Calculated properties

Task: estimate the RPBE result for diffusion of the interstitial H along the Σ7 (21-30) twin boundary in WC-type TaN (remark: not checked against measurements).
Answer: migration barrier (along [0001]) 0.43 eV, migration barrier (along [4-510]) 2.08 eV, migration barrier in the easiest direction minus the bulk's -1.46 eV and migration barrier in the easiest direction minus the bulk's, plus the segregation energy -2.76 eV